DFT results

the gas-phase reaction MoCl5 + Si(OH)(CH3)(OSiH3)2 → Mo(OSi(CH3)(OSiH3)2)Cl4 + HCl (second reactant: a molecular model of a silanol beside a methyl; surface modeled: a low-k organosilicate) was studied in ωB97X-D3(BJ), where its Mo-O distance (new bond in the first product) equals 1.75 Å, its Mo-O Mayer bond order (new bond in the first product) equals 1.19, its Hirshfeld charge on the Mo in the first product equals 0.74 e, its H-Cl distance (new bond in the second product) equals 1.28 Å and its H-Cl Mayer bond order (new bond in the second product) equals 0.99. the gas-phase reaction SiH3(NMe2) → SiH2(NMe2) + H was studied in a collision-limit estimate on CCSD(T)//PBE0-D3(BJ) (remark: not checked against measurements), where its log10 of an upper bound on the high-pressure rate constant in s⁻¹ (200 °C) equals -24.5, its log10 of an upper bound on the high-pressure rate constant in s⁻¹ (300 °C) equals -17.3 and its log10 of an upper bound on the high-pressure rate constant in s⁻¹ (400 °C) equals -12.2. gaseous ZnCl(hmds) (name: (bis(trimethylsilyl)amido)chlorozinc) was studied in ωB97M-V//ωB97X-D3(BJ), where its N 2p share of the orbital emptied by vertical ionization equals 66 %, its C 2p share of the orbital emptied by vertical ionization equals 23 % and its root-mean-square radius of the orbital emptied by vertical ionization equals 1.9 Å. Within r2SCAN+rVV10, the reaction HfCp(NMe2)3 → Hf(C5H5)(NMe2)2* + NMe2* (dissociative adsorption) on bare monoclinic HfO2(-111) (1.31 nm² cell) (remark: the saddle covers only a later part of the step; the saddle may be that of another motion) is found to have a Bader charge of the reacting O atom at the transition state of -1.35 e and a Bader charge of the reacting N atom at the transition state of -1.22 e. Within PBEsol on rescaled r2SCAN geometries, a free-standing 1.47 nm diameter [110] nanowire of Al (space group Fm-3m) (30 atoms per repeat, 300 K, current along the wire) (remark: not checked against measurements) is found to have a ballistic conductance of 22.1 G₀, a ballistic conductance per cross-sectional area of 1.00 ×10¹⁵ S/m², a ratio to the bulk's ballistic conductance per area of 0.687 and a ratio to the bulk's conductivity (at the same constant relaxation time) of 0.561. Within B3LYP-D4/C-PCM with 12 explicit outer waters, aqueous [PdCl2(H2O)2] (square planar, singlet) is found to have a mean bond length from Pd to Cl of 2.316 Å, a mean bond length from Pd to water of 2.085 Å, a number of hydrogen bonds donated to the outer waters of 4 and a number of hydrogen bonds accepted from the outer waters of 4. oxygen vacancy near the interface of (0001)-oriented Al0.25Ga0.75N with Al2O3 (0.8 Å into the amorphous Al2O3 from interface 1, the Ga face, (0001), of Al0.25Ga0.75N against Al2O3, total charge 0, reaction: the O vacancy + H2 → 2 H on its cations) was studied in r2SCAN + harmonic transition-state theory (remark: one path at one site in one model; an end point may not be fully relaxed; more than one step, with one saddle converged; only H's modes are counted; no tunnelling; not checked against measurements), where its kinetic isotope effect on the forward rate, hydrogen over deuterium (at 125 °C) equals 4.4 and its kinetic isotope effect on the forward rate, hydrogen over deuterium (at 400 °C) equals 2.8. Within a collision-limit estimate on ωB97M-V//PBE0-D3(BJ), the gas-phase reaction ZnMe(SMe) → ZnMe + SMe (remark: not checked against measurements) is found to have a log10 of an upper bound on the high-pressure rate constant in s⁻¹ (200 °C) of -18.8, a log10 of an upper bound on the high-pressure rate constant in s⁻¹ (300 °C) of -12.5 and a log10 of an upper bound on the high-pressure rate constant in s⁻¹ (400 °C) of -8.0. Within r2SCAN ΔSCF on r2SCAN+rVV10 geometries, a C atom (in C7H10Ru; bonded to 3 H and C) of the adsorbed product of the step Si-H* + Ru(EtCp)(dmpd) → Si-Ru(EtCp)* + Hdmpd (dmpd = 2,4-dimethylpentadienyl) on H-terminated Si(100)-(2×1) (one H per dimer atom) (at a coverage of 0.85/nm²) (remark: not checked against measurements; the product may have lower forms) is found to have a core-level C 1s binding-energy shift (relative to C bonded to 3 H and C in gaseous Ru(EtCp)(dmpd), 1.52 Å from its heavy neighbour) of -0.53 eV, an initial-state part of the C 1s shift (relative to C bonded to 3 H and C in gaseous Ru(EtCp)(dmpd), 1.52 Å from its heavy neighbour) of 0.81 eV and a final-state (screening) part of the C 1s shift (relative to C bonded to 3 H and C in gaseous Ru(EtCp)(dmpd), 1.52 Å from its heavy neighbour) of -1.34 eV. Al-doped, O-deficient anatase TiO2 (2 Al_Ti + 1 V_O in 8 f.u.) (most stable configuration found, cell and ions fully relaxed, P-1 symmetry) was studied in r2SCAN+rVV10 (remark: not checked against measurements; the anatase cell is partly reconstructed; a lower form of the anatase cell exists), where its share of O in the valence band edge equals 0.95 and its share of Ti in the conduction band edge equals 0.97. The reaction O-H* + AlMe2(OiPr) → O-AlMe2* + iPrOH (first ligand exchange) on α-cristobalite SiO2(101) surface with 4.9 single silanol groups/nm² (1.63 nm² surface cell) was studied in transition-state theory on rev-vdW-DF2//r2SCAN+rVV10 (remark: r2SCAN+rVV10 missed its lab check on barriers; the products lie above the transition state), where its log10 of the rate constant of crossing the barrier in s⁻¹ (from the adsorbed state, 100 °C) equals 11.7, its log10 of the rate constant of crossing the barrier in s⁻¹ (from the adsorbed state, 200 °C) equals 11.8, its log10 of the rate constant of crossing the barrier in s⁻¹ (from the adsorbed state, 300 °C) equals 11.9 and its log10 of the rate constant of crossing the barrier in s⁻¹ (from the adsorbed state, 400 °C) equals 12.0. the gas-phase ion-pair formation e⁻ + SnH3(NMe2) → SnH3⁻ + NMe2⁺ + e⁻ was studied in ωB97M-V//ωB97X-D3(BJ) (remark: not checked against measurements; a ground state's spin is unsure; the ion is taken intact, though it has a lower isomer), where its thermochemical threshold energy at 0 K equals 9.47 eV. a neutral Si atom interacting with a neutral In atom in vacuum (lowest state found, referenced to the free atoms) was studied in scalar-relativistic CCSD(T) (remark: not checked against measurements), where its interaction energy (0.7 Å apart) equals 461.6 eV, its interaction energy (0.8 Å apart) equals 285.1 eV, its interaction energy (0.9 Å apart) equals 174.7 eV, its interaction energy (1 Å apart) equals 109.0 eV, its interaction energy (1.1 Å apart) equals 69.86 eV and its interaction energy (1.2 Å apart) equals 45.84 eV. Within B2GP-PLYP-D3(BJ)//ωB97X-D3(BJ), the gas-phase dissociative electron attachment e⁻ + Co(CO)(NO)(CNMe) → Co(CO)(NO)⁻ + CNMe (CNMe: methyl isocyanide) (remark: not checked against measurements) is found to have a thermochemical threshold energy at 0 K of 0.36 eV. the fragmentation of an isolated CF2BrCF2Br molecule into CF2Br⁻ and CF2Br upon electron attachment (parent molecule: 1,2-dibromotetrafluoroethane) was studied in r2SCAN-D4//ωB97X-D3(BJ) (remark: not checked against measurements), where its thermochemical threshold energy at 0 K equals 1.25 eV. Within ωB97M-V//r2SCAN+rVV10, the reaction BuSH → SBu* + H* (by S-H scission; BuSH = butanethiol) on Ge(100)-(2×1), with one H on each dimer atom (1.28 nm² cell) (remark: not checked against measurements) is found to have a reaction energy (from the separated reactants to the adsorbed products) of -0.53 eV. vacancy-compensated Sr-doped ZrO2 in the antipolar Pbca structure, 3.12% Sr on cation sites, 1.56% V_O on O sites (in-plane lattice fixed to the polar phase's (111) plane at -3% biaxial strain, most stable orientation of this phase, one Zr31SrO63 special quasirandom structure) was studied in HSE06 on r2SCAN+rVV10 geometries (remark: not checked against measurements), where its energy relative to the polar Pca21 film equals -21.9 meV per formula unit. Within hybrid DFT (HSE06), an O atom (bonded to 3 Hf at 2.05 to 2.14 Å; 5.8 Å into the amorphous HfO2 from the interface) in a stack of non-crystalline HfO2 layer over a non-crystalline Al2O3 underlayer (remark: one small model of the interface) is found to have an intrinsic-atomic-orbital (IAO) charge of O (ground state) of -0.78 e. Within PBEsol ΔSCF on r2SCAN geometries, the C–N complex (C_Al–N_O) in α-alumina (charge 0, atom: O with 1 C at 1.36 Å and 2 Al at 1.97 to 2.21 Å, 1.4 Å from the defect) (remark: such values missed their lab check) is found to have a core-level O 1s binding-energy shift (relative to the perfect crystal) of 1.63 eV. Within scalar-relativistic PBE0, a neutral Ne atom interacting with a neutral Na atom in vacuum (lowest state found, referenced to the free atoms) (remark: not checked against measurements) is found to have an interaction energy (1.4 Å apart) of 5.021 eV, an interaction energy (1.5 Å apart) of 3.145 eV, an interaction energy (1.6 Å apart) of 1.995 eV, an interaction energy (1.8 Å apart) of 0.852 eV, an interaction energy (2 Å apart) of 0.408 eV and an interaction energy (2.2 Å apart) of 0.225 eV. TiO2 in its rutile form ((001)-oriented film under +3% epitaxial strain, I-4 symmetry, axes of the ideal rutile cell, a ≤ b) was studied in PBEsol on r2SCAN+rVV10 geometries (remark: not checked against measurements), where its mean Born effective charge of Ti along a equals 5.54 e, its mean Born effective charge of Ti along b equals 5.54 e, its mean Born effective charge of Ti along c equals 7.50 e, its mean Born effective charge of O along a equals -2.77 e, its mean Born effective charge of O along b equals -2.77 e and its mean Born effective charge of O along c equals -3.75 e. Within ωB97M-V//ωB97X-D3(BJ), the gas-phase dissociation RhMe(CO)3⁺ → RhMe(CO)2⁺ + CO (remark: not checked against measurements) is found to have a dissociation energy at 0 K of 1.03 eV. Within HSE06-D3(BJ)//r2SCAN+rVV10, (2,4-dimethylpentadienyl)(ethylcyclopentadienyl)ruthenium adsorbed on a full inhibitor layer of butanal (bound by butanal → C4H8O*; 0.9 per nm²) on amorphous Si3N4 with 4.3 NH2 and 4.3 NH per nm² (1.16 nm² cell) (remark: not checked against measurements; crowded by its periodic images; one patch of a glass that a learned potential made; the slab has a lower form) is found to have a molecular adsorption energy (negative if bound) of -1.17 eV. gaseous TaF (name: tantalum monofluoride) was studied in binary-encounter-Bethe (BEB) theory on Hartree-Fock orbitals with an ωB97M-V threshold (remark: not checked against measurements; its ionization threshold is unsure; Hartree-Fock's electronic state may differ from DFT's), where its electron-impact ionization rate coefficient (Maxwellian electrons, kT = 2 eV) equals 7.3e-16 m³/s, its electron-impact ionization rate coefficient (Maxwellian electrons, kT = 3 eV) equals 3.9e-15 m³/s, its electron-impact ionization rate coefficient (Maxwellian electrons, kT = 5 eV) equals 1.7e-14 m³/s and its electron-impact ionization rate coefficient (Maxwellian electrons, kT = 10 eV) equals 6.2e-14 m³/s. the gas-phase reaction AsH2(NMe2) → AsH3 + MeN=CH2 was studied in CCSD(T)//PBE0-D3(BJ) (remark: not checked against measurements), where its activation enthalpy at 298 K (one step) equals 335.8 kJ/mol. An O atom (neighbours Zn at 1.94 Å (which has 4 O), Zn at 1.98 Å (4 O), Zn at 1.99 Å (5 O), Zn at 2.15 Å (4 O); 3.55 Å from the defect) at an O vacancy (charge 0; the missing O was bonded to 4 Zn; nearest metals Zn at 1.5 Å, Zn at 1.9 Å, Zn at 2.2 Å, Zn at 2.3 Å and Zn at 3.3 Å) in amorphous indium zinc oxide with an atomic In:Zn ratio of 1:3 was studied in DFT (r2SCAN) (remark: not checked against measurements; a learned potential made the glass; includes a lasting rearrangement of the glass; with the core hole its sign may differ), where its initial-state O 1s binding-energy shift (relative to its element's mean in the defect-free film) equals -0.13 eV and its initial-state O 1s binding-energy shift (relative to the same atom without the defect) equals -0.32 eV. the gas-phase dissociation TiCp(OMe)3⁺ → TiCp(OMe)2 + OCH3⁺ (rearranged) was studied in ωB97M-V//ωB97X-D3(BJ) (remark: not checked against measurements), where its dissociation energy at 0 K equals 2.57 eV. Within ωB97M-V//ωB97X-D3(BJ), the gas-phase dissociation GeMeCl3⁻ → GeCl3⁻ + CH3 (remark: not checked against measurements) is found to have a dissociation energy at 0 K of 0.73 eV. an isolated pair of neutral Se atoms (lowest electronic state found, relative to the separate atoms) was studied in scalar-relativistic PBE0 (remark: not checked against measurements), where its interaction energy (1.2 Å apart) equals 55.68 eV, its interaction energy (1.3 Å apart) equals 35.06 eV, its interaction energy (1.4 Å apart) equals 21.10 eV, its interaction energy (1.5 Å apart) equals 11.72 eV, its interaction energy (1.6 Å apart) equals 5.519 eV and its interaction energy (1.8 Å apart) equals -1.012 eV. monoclinic Rb3Cu8Se6 (space group C2/m) (r2SCAN-optimized geometry with lattice parameters b < c < a) was studied in DFT (r2SCAN), where its mean Fermi velocity equals 2.51 ×10⁵ m/s. An O vacancy (charge +1; the missing O was bonded to 3 In and 1 Zn; nearest metals In at 2.0 Å, Zn at 2.1 Å, In at 2.2 Å, In at 2.6 Å and Zn at 3.6 Å) in a-InGaZnO (In:Ga:Zn = 2:1:2) was studied in DFT (r2SCAN) (remark: not checked against measurements; a learned potential made the glass; this form is never the stable one in HSE06), where its standard deviation of the whole ESR pattern from In, Ga and H hyperfine splittings equals 361.9 mT, its standard deviation of the whole ESR pattern from In, Ga and H hyperfine splittings (without the nucleus that adds most) equals 12.8 mT and its participation ratio of the spin (as a share of a cell of about 160 atoms) equals 0.047. Si at the Σ7 (0001) twist grain boundary in hcp Ru (one solute atom per 1.33 nm²) was studied in DFT (r2SCAN) (remark: this method missed its lab check), where its segregation energy from a substitutional site in bulk Ru (negative if bound) (most stable site) equals -0.62 eV.